First-principles data

baddeleyite-type hafnium(IV) oxide, (Nb<sub>Hf</sub>–H<sub>i</sub>) defect complex, charge +1, C1 symmetry, local vibrational mode: the highest of 2, mainly a stretch of O-H; DFT (r2SCAN); H→D isotope shift of the defect's harmonic vibrational frequency -940.3 cm-1; harmonic H/D frequency ratio with the defect's H replaced by D 1.375; harmonic wavenumber shift Δν for ¹⁸O-for-¹⁶O substitution at one oxygen atom 0.98 Å from the defect's hydrogen -10.9 cm-1
wurtzite AlN with Mg on 16.7% of the cation sites and Si on 16.7% of the cation sites, (0001) film at 0% biaxial strain, one quasi-random Al32Mg8Si8N48 cell; r²SCAN+rVV10 (remark: this method missed its lab check); high-frequency relative permittivity ε<sub>∞</sub> perpendicular to c 4.24; out-of-plane optical dielectric constant (parallel to c) 4.42
dicobalt hexacarbonyl tert-butylacetylene adsorbed on bare bixbyite Y2O3(111), molecularly adsorbed at 0.52 per nm²; HSE06-D3//r²SCAN+rVV10 (remark: not checked against measurements); energy of adsorption, negative when adsorption is favorable -3.08 eV
reaction C2H2* → 2 CH* on Si-terminated hexagonal MoSi2(10-11); r²SCAN+rVV10//rev-vdW-DF2 (remark: the same calculation in rev-vdW-DF2 missed its lab check; a much lower path may exist); E<sub>a</sub> from the adsorbed reactant 1.80 eV; transition-state energy referenced to the vapour-phase reactant -1.19 eV
HN(CH<sub>3</sub>)<sub>2</sub>* → N(CH<sub>3</sub>)<sub>2</sub>* + H* on the Si-terminated NbSi<sub>2</sub>(10-12) surface; r²SCAN+rVV10//rev-vdW-DF2 (remark: the same calculation in rev-vdW-DF2 missed its lab check); E<sub>a</sub> from the adsorbed reactant 0.94 eV; transition-state energy referenced to the vapour-phase reactant -0.33 eV
solid-phase Al<sub>2</sub>Br<sub>6</sub>, molecular crystal, space group P21/c, Z = 2 in the primitive cell; rev-vdW-DF2 (remark: this method missed its lab check on differences between like compounds; melting and decomposition are ignored; a very soft mode may overstate the entropy and pressure; this functional's sublimation energies depend on the pseudopotentials); common logarithm of the equilibrium vapor pressure in Pa at 25 °C -0.7; common logarithm of the equilibrium vapor pressure in Pa at 50 °C 0.5; common logarithm of the equilibrium vapor pressure in Pa at 100 °C 2.5; common logarithm of the equilibrium vapor pressure in Pa at 150 °C 4.0; sublimation temperature at 1 Torr vapor pressure 363 K
amorphous In-Ga-Zn oxide (In:Ga:Zn = 4:2:3), In atom (neighbours O at 2.10, 2.11, 2.13, 2.24 and 2.25 Å; nearest metal Zn at 3.06 Å; 2.46 Å from the defect) at an O vacancy (charge +1; the missing O was bonded to 1 In, 1 Ga and 1 Zn; nearest metals Ga at 1.9 Å, Zn at 2.4 Å, In at 2.5 Å, Zn at 2.9 Å and In at 3.5 Å); HSE06 on r²SCAN geometries (remark: not checked against measurements; a learned potential made the glass; it may ionize in a larger cell; this method's Ga and In couplings were 30 to 70% too small in two measured radicals; the isotropic part lacks core polarization; this form is never the stable one in HSE06); isotropic ¹¹⁵In HFCC 142 MHz; ¹¹⁵In HFCC (smallest-magnitude principal component) 136 MHz; intermediate-magnitude principal value of the ¹¹⁵In hyperfine tensor 137 MHz; largest-magnitude eigenvalue of the In-115 hyperfine matrix 152 MHz
clean AlN(10-10), band of the bend of NH bonded to Al and N (one mode per cell) at the reacting site after the step N2H4(g) → N2H3* + H* (at two bonded surface atoms (bare Al and bare N)), 1.2 nm² surface cell; DFT-PBEsol (remark: not checked against measurements; the product may have lower forms); absolute IR intensity A per cell (E-field perpendicular to the surface) 1.8 km/mol
aqueous-phase [NbO(OH)4(H2O)]−, distorted octahedral, singlet; B3LYP-D4/C-PCM with no outer waters; largest harmonic vibrational wave number ν̃ 3842 cm-1
AlMe3 adsorbed on GaN(0001), with NH2 on three in four of the top Ga atoms and NH3 on the rest, molecularly adsorbed at 0.95 per nm²; RPA@PBEsol//r²SCAN+rVV10 (remark: not checked against measurements; the slab has an unscreened polarization field; counts from the monomer, though the vapour can be largely dimers); energy of adsorption, negative when adsorption is favorable -0.88 eV
AlCl3 adsorbed on Si(100)-(2×1), with one H on each dimer atom, coverage 0.85 per nm², intact; HSE06-D3//r²SCAN+rVV10 (remark: not checked against measurements); adsorption energy per half Al<sub>2</sub>Cl<sub>6</sub> molecule consumed, free Al<sub>2</sub>Cl<sub>6</sub> as reference -0.21 eV
clean Ge(001)-(2×1), reaction GeH4(g) → GeH3* + H* (dissociative adsorption; GeH3 goes to the Sn atom and H to the Ge atom) at neighbouring atoms of two dimers in one row (bare Ge and bare Sn), 2.56 nm² supercell; rev-vdW-DF2//r²SCAN+rVV10 (remark: r2SCAN+rVV10 missed its lab check on barriers); ΔE‡ (from the adsorbed state) 0.69 eV; transition-state energy relative to the separated reactants 0.39 eV; reverse barrier height E<sub>b</sub>,rev 1.21 eV; E<sub>a</sub>,overall (largest energy increase from any state to a later one) 0.69 eV
rock salt titanium(III) nitride (space group Fm-3m), (110) surface orientation, [1-10] transport direction, no grain boundaries, purely diffuse surface scattering; r²SCAN + a Boltzmann size-effect model (remark: not checked against measurements; its bulk resistivity comes from a calculation that missed its lab check); thin-film resistivity at 295 K and 5 nm thickness 24.6 uOhm cm; thin-film resistivity at 295 K and 10 nm thickness 20.1 uOhm cm; thin-film resistivity at 295 K and 20 nm thickness 18.1 uOhm cm
the Wulff shape of antipolar orthorhombic (Pbca) Hf0.5Zr0.5O2, long axis a, bare, built from the faces (001), (010), (011), (100), (201), (210), (211); r²SCAN+rVV10 (remark: not checked against measurements); area share of the (211) faces 91 %; area share of the (100) faces 3 %; area share of the (001) faces 3 %; area share of the (010) faces 4 %; area share of the (011) faces 0.0 %; area share of the (201) faces 0.0 %
amorphous Ga-Zn oxide (Ga:Zn = 1:2), Zn atom (neighbours O at 1.91, 1.99, 1.99 and 2.03 Å; nearest metal Zn at 2.78 Å; 2.46 Å from the defect) at interstitial H (charge +1; as a hydroxyl; nearest metals Zn at 2.5 Å, Zn at 2.5 Å, Zn at 2.5 Å, Zn at 2.9 Å and Ga at 2.9 Å); DFT (r2SCAN) (remark: not checked against measurements; a learned potential made the glass; without the cell's charged background, about 0.2 eV higher per unit of positive charge; with the core hole its sign may differ); initial-state chemical shift of the Zn 1s binding energy from its mean in the defect-free film 0.75 eV; ΔE<sub>B</sub>(Zn 1s, initial state) with respect to the same site in the defect-free cell 0.38 eV
(101) surface of α-cristobalite SiO<sub>2</sub> bearing 2.4 trimethylsiloxy and 2.4 OH groups per square nanometer, C atom (in C5H8O2; bonded to 2 C and O) of reacted acetylacetone (enol) (turned into C6H11O2 (with CH3 from the slab, on Si)), coverage 0.61 × 10¹⁴ cm⁻²; HSE06 ΔSCF on r²SCAN+rVV10 geometries (remark: not checked against measurements; one of several forms of this termination; other products may be lower); shift in carbon 1s binding energy from that of carbon bonded to O and 2 C in gaseous acetylacetone at heavy-atom distances of 1.25, 1.43 and 1.50 Å -2.30 eV
gaseous ZrF4(OH2), name: aquatetrafluorozirconium; PBE0-D3(BJ)//ωB97X-D3(BJ) (remark: not checked against measurements; DFT may falsely share the charge between the ion's pieces); AIE (cation is a loosely bound fragment complex) 11.60 eV
transition state of the gas-phase oxygen transfer Ir(acac)(CO) + N2O → IrO(acac)(CO) + N2, singlet path; acac: acetylacetonate; ωB97X-D3(BJ); imaginary frequency magnitude 373 cm-1; Ir···N separation in the shorter of the additional bonds joining the reactants 1.94 Å; Ir–N Mayer bond order (shorter extra bond linking the reactants) 0.71; Ir–N bond length for the longer additional bond between the two reactants 3.00 Å; Ir-N Mayer bond index for the longer of the additional bonds between the reactant fragments 0.12; Hirshfeld charge of the first reactant fragment 0.35 e
pristine iridium (111) substrate, Cr atom (in C4CrO4; bonded to 4 C, and to 3 Ir of the surface) of reacted Cr(CO)6 (split into C4CrO4 (on Ir) and 2 × CO (on Ir)), coverage 0.98 × 10¹⁴ cm⁻²; RPBE ΔSCF on r²SCAN+rVV10 geometries (remark: not checked against measurements; other products may be lower; less sure for a transition metal in a compound); ΔBE(Cr 2p3/2) vs. Cr bonded to 6 C in gas-phase Cr(CO)<sub>6</sub>, after adding the work function Φ of the adsorbate-free surface -2.40 eV
orthorhombic nickel monosilicide (space group Pnma), isostructural with MnP, axes chosen so that b < a < c, pulled parallel to [011], only the axial stress nonzero; DFT (r2SCAN) (remark: the structure may change to another form before the highest stress; not well converged with the k-mesh, so an early peak may not be real); true tensile stress at 8.8% strain 9.74 GPa; true tensile stress at 9.4% strain 9.67 GPa; true tensile stress at 10% strain 9.74 GPa; true tensile stress at 11.2% strain 10.1 GPa; true tensile stress at 11.9% strain 10.4 GPa; true tensile stress at 12.5% strain 11.0 GPa
body-centered cubic columbium, N<sub>i</sub>, lowest-energy state along the hop path; RPBE (remark: the same calculation in PBEsol missed its lab check); V<sub>rel</sub> 7.6 Å³
amorphous InGaZnO<sub>4</sub> (a-InGaZnO<sub>4</sub>), O atom (bonded to 2 In, 1 Ga and 1 Zn; 3.26 Å from the defect) at an O vacancy (charge +2; the missing O was bonded to 2 In and 1 Zn; nearest metals In at 1.9 Å, In at 2.3 Å, Zn at 2.4 Å, Ga at 3.4 Å and Ga at 3.5 Å); LAK on r²SCAN geometries (remark: such values missed their lab check; a learned potential made the glass; includes a lasting rearrangement of the glass); ¹⁷O QCC (C_Q) 3.49 MHz
uncovered Ru(0001) compared with a SiOCH surrogate, methylated amorphous SiO<sub>2</sub> carrying 2.8 Si-bound CH<sub>3</sub> and 1.4 OH per nm², initial uptake of (1-ethyl-1,4-cyclohexadiene)(ethylbenzene)ruthenium after the inhibitor butylphosphonic acid (100 Pa; a layer with a one-molecule gap in each cell wherever it stays, which leaves SiOCH with none), precursor pressure of 10 Pa; transition-state theory on rev-vdW-DF2//r²SCAN+rVV10 (no better than guessing on published processes) (remark: this method missed its lab check on sticking probabilities; first steps on ideal surfaces, not a film's selectivity; one patch of a glass that a learned potential made; the limits are for a further step that takes 1 s or no time; the slab may have a lower form; this approach missed its lab check on selectivity; uptake on Ru(0001) may be too low; uptake on SiOCH may be too low); lower limit of log10 of the uptake-rate ratio Ru(0001)/SiOCH at 150 °C -41.7; lower limit of log10 of the uptake-rate ratio Ru(0001)/SiOCH at 250 °C -33.3; upper end of the range of log10(rate on Ru(0001) / rate on SiOCH) for uptake at 150 °C -39.2; upper end of the range of log10(rate on Ru(0001) / rate on SiOCH) for uptake at 250 °C -28.7
electron-attachment-induced fragmentation of vapor-phase AlH(PH<sub>3</sub>) into Al(PH<sub>3</sub>)⁻ and neutral H; B2GP-PLYP-D3(BJ)//ωB97X-D3(BJ) (remark: not checked against measurements); 0 K thermochemical threshold energy 2.55 eV
substitutional B at a top-layer Si site of the Si-terminated tetragonal WSi<sub>2</sub>(112) surface, B shifts off the site during geometry optimization; rev-vdW-DF2; height of B relative to the top atomic plane of the clean surface -1.03 Å; deviation of the boron atom from the regular lattice position 1.49 Å; d<sub>min</sub>(B–Si) 1.98 Å; AIM atomic charge q_B -1.56 e; maximum host-atom displacement Δr<sub>max</sub> 0.33 Å
cubic cobalt disilicide (space group Fm-3m), Co<sub>i</sub>, most stable open-site configuration found, dumbbells excluded; r²SCAN + dilute-defect thermodynamics with r²SCAN vibrations (remark: not checked against measurements; the vibrations may not be converged with the k-points); log10 of the equilibrium defect concentration per lattice site at 400 °C in the stoichiometric crystal -6.4; log10 c<sub>eq</sub> (per lattice site) at 400 °C, Co-rich by 0.2 at.% -2.5; log10 c<sub>eq</sub> (per lattice site) at 400 °C, Si-rich by 0.2 at.% -9.2
amorphous In-Zn oxide (In:Zn = 1:1), O vacancy (charge +1; the missing O was bonded to 1 In and 2 Zn; nearest metals Zn at 1.8 Å, In at 2.0 Å, Zn at 2.3 Å, Zn at 3.4 Å and Zn at 3.5 Å); DFT (r2SCAN) (remark: not checked against measurements; a learned potential made the glass; this form is never the stable one in HSE06); standard deviation of the complete electron paramagnetic resonance line shape from hyperfine coupling to indium, gallium and hydrogen nuclei 314.4 mT; second-moment width √M<sub>2</sub> of the full In, Ga and H ESR hyperfine envelope omitting the nucleus with the largest share of M<sub>2</sub> 4.8 mT; fractional spin participation ratio in a supercell of approximately 160 atoms 0.051
the reaction CH2NCH* → CH2NC* + H* on Si-terminated NiSi2(111); RPBE//rev-vdW-DF2 (remark: the surface itself rearranges); E<sub>a</sub> from the adsorbed reactant 1.15 eV
amorphous Ta<sub>2</sub>O<sub>5</sub> surface with an OH density of 4.7 nm⁻², reaction C4H12NOSi* + H2O → C4H13NOSi + OH* at a full inhibitor layer of bis(dimethylamino)dimethylsilane (bound by SiMe2(NMe2)2 + H* → SiC4H12N* + C2H7N; 3.1 per nm²), 10 Pa gas pressure, 1.27 nm² cell; transition-state theory on r²SCAN+rVV10 (remark: this method missed its lab check on layers' densities and losses; a lower path may exist; one patch of a glass that a learned potential made; the products lie above the transition state; the slab has a lower form); Arrhenius activation energy of the reaction from the adsorbed state at 250 °C 0.76 eV; log10 of the first-order pre-exponential factor for reaction of the adsorbed species in s⁻¹ at 250 °C 12.8; decadic logarithm of the rate coefficient in s⁻¹ for reaction out of the adsorbed state at 250 °C 5.5; log10 γ (γ = reaction probability per collision) at 250 °C -7.8
surface vacancy on fcc Cu(331), larger supercell (180 sites), unreconstructed surface; DFT (r2SCAN) (remark: this method missed its lab check on pure metals' adatoms); migration energy E<sub>m</sub> for motion along [-110] 0.63 eV; hopping barrier across [-110] 1.26 eV
the gas-phase dissociation Sb(CF3)2 → Sb(CF3) + CF3; B2GP-PLYP-D3(BJ)//ωB97X-D3(BJ) (remark: not checked against measurements); ΔE<sub>diss</sub>(0 K) 2.09 eV
Mo(110) slab with a p(2×1) array of O adatoms in threefold-coordinated hollows (½ monolayer), C atom (in C5H7O2; bonded to 3 H and C; one of 2 alike) of reacted acetylacetone (enol) (split into C5H7O2 (on Mo) and H (on Mo)), coverage 0.89 × 10¹⁴ cm⁻²; RPBE ΔSCF on r²SCAN+rVV10 geometries (remark: its lab check passed, but had no case like this; other products may be lower); C 1s core-electron binding energy (CEBE) from E<sub>F</sub> on a scale anchored to one measured line 285.20 eV